DFT results

cyclo[C(CHC)CH(O)CHCCHCH]_ads → cyclo[C(CHC)CH(O)CHCCCH]_ads + H_ads at the ruthenium (10-11) surface
functional: harmonic transition-state theory on r²SCAN+rVV10//rev-vdW-DF2
remark: the same calculation in rev-vdW-DF2 missed its lab check on barriers
decadic logarithm of the forward rate coefficient in s⁻¹ at 200 °C: 6.7
decadic logarithm of the forward rate coefficient in s⁻¹ at 300 °C: 7.9
decadic logarithm of the forward rate coefficient in s⁻¹ at 400 °C: 8.7
lg(k_rev/s⁻¹) at 300 °C, site-normalised, unit coverages: 6.5

CH3CHC(ads) → CH2CHC(ads) + H(ads) on the Ir(211) surface
functional: harmonic transition-state theory on r²SCAN+rVV10//rev-vdW-DF2
remark: the same calculation in rev-vdW-DF2 missed its lab check on barriers
decadic logarithm of the forward rate coefficient in s⁻¹ at 200 °C: 9.6
decadic logarithm of the forward rate coefficient in s⁻¹ at 300 °C: 10.1
decadic logarithm of the forward rate coefficient in s⁻¹ at 400 °C: 10.4
lg(k_rev/s⁻¹) at 300 °C, site-normalised, unit coverages: 3.4

reaction H2O* + I* → HI* + OH* on Si-terminated tetragonal MoSi2(112)
functional: harmonic transition-state theory on r²SCAN+rVV10//rev-vdW-DF2
remark: the same calculation in rev-vdW-DF2 missed its lab check on barriers
log10(kf/s⁻¹) at 200 °C, per site at unit coverages: 9.1
log10(kf/s⁻¹) at 300 °C, per site at unit coverages: 9.6
log10(kf/s⁻¹) at 400 °C, per site at unit coverages: 10.0
lg(k_rev/s⁻¹) at 300 °C, site-normalised, unit coverages: 12.3

surface reaction Al(CH3)3(ads) + RhCl3(ads) → Al(CH3)3Cl(ads) + RhCl2(ads) on Rh(111)
functional: harmonic transition-state theory on r²SCAN+rVV10//rev-vdW-DF2
remark: the same calculation in rev-vdW-DF2 missed its lab check on barriers; close to its periodic image, so may depend on the cell's size; only an estimate, as no saddle converged; the slab's lower magnetic state isn't used; further bonds break past the saddle
log10(kf/s⁻¹) at 200 °C, per site at unit coverages: 0.8
log10(kf/s⁻¹) at 300 °C, per site at unit coverages: 3.0
log10(kf/s⁻¹) at 400 °C, per site at unit coverages: 4.6

surface reaction MoO2Br2* + H* ⟶ MoO2Br* + HBr* on the Mo(111) slab
functional: harmonic transition-state theory on RPBE//rev-vdW-DF2
remark: probably too high; no saddle, and the path may rise further
log10(kf/s⁻¹) at 200 °C, per site at unit coverages: -8.1
log10(kf/s⁻¹) at 300 °C, per site at unit coverages: -4.0
log10(kf/s⁻¹) at 400 °C, per site at unit coverages: -1.2
lg(k_rev/s⁻¹) at 300 °C, site-normalised, unit coverages: 9.9

the reaction Ti(NH2)I2* → Ti(NH2)I* + I* on N/Ti-terminated TiN(100)
functional: harmonic transition-state theory on RPBE//rev-vdW-DF2
decadic logarithm of the forward rate coefficient in s⁻¹ at 200 °C: 6.4
decadic logarithm of the forward rate coefficient in s⁻¹ at 300 °C: 7.5
decadic logarithm of the forward rate coefficient in s⁻¹ at 400 °C: 8.2
lg(k_rev/s⁻¹) at 300 °C, site-normalised, unit coverages: 11.1

the reaction Mo((CH3)3CN)2(N(CH3)2)(NH)* → Mo((CH3)3CN)2(N(CH3)2)* + NH* on Mo/N-terminated β-Mo2N(001)
functional: harmonic transition-state theory on rev-vdW-DF2
remark: this method missed its lab check on barriers; the program warned about an electronic state
decadic logarithm of the forward rate coefficient in s⁻¹ at 200 °C: 1.1
decadic logarithm of the forward rate coefficient in s⁻¹ at 300 °C: 3.2
decadic logarithm of the forward rate coefficient in s⁻¹ at 400 °C: 4.6
lg(k_rev/s⁻¹) at 300 °C, site-normalised, unit coverages: 3.2

reaction Ti(cyclo[CCHCHCHCH])* → Ti* + cyclo[CCHCHCHCH]* on Si-terminated C54-TiSi2(111)
functional: harmonic transition-state theory on r²SCAN+rVV10//rev-vdW-DF2
remark: the same calculation in rev-vdW-DF2 missed its lab check on barriers
decadic logarithm of the forward rate coefficient in s⁻¹ at 200 °C: -11.5
decadic logarithm of the forward rate coefficient in s⁻¹ at 300 °C: -7.0
decadic logarithm of the forward rate coefficient in s⁻¹ at 400 °C: -3.9